r²SCAN+rVV10 predicts that amorphous Ti0.72Si0.28O2 (remark: a learned potential made the glass) has a phonon heat capacity Cv(500 K) in the harmonic approximation of 0.854 J/(g K) and a phonon heat capacity Cv(600 K) in the harmonic approximation of 0.894 J/(g K).